- SiH adsorbed on Ru(10-11): r2SCAN+rVV10//rev-vdW-DF2 (remark: the same calculation in rev-vdW-DF2 missed its lab check) formation energy relative to SiH₄(g) and H₂(g) -2.60 eV
- interstitial N₂ in low-density a-InGaZnO₄ (5.24 g/cm³), for E_F at the CB minimum and a reservoir of N₂ gas, at the edge of a void where it settles at charge 0 as undissociated N₂, one N having zero metal coordination and its partner attached to Zn at 2.41 Å: DD-PBE0 (remark: a learned potential made the glass; not checked against measurements; without dispersion; one site in one model) charged-state formation energy (q = 0) 0.04 eV
- BH₂ adsorbed on Mo(110) already carrying 5.3 Cl adatoms per square nanometre, lateral cell area: 1.12 nm²: r2SCAN+rVV10//rev-vdW-DF2 (remark: the same calculation in rev-vdW-DF2 missed its lab check on clean surfaces; the layer rearranges into a higher form than its reference, and a lower one may exist) formation energy relative to BH₃(g) and H₂(g) -2.22 eV, change in E_ads with respect to the pristine surface (positive = less strongly bound) 0.43 eV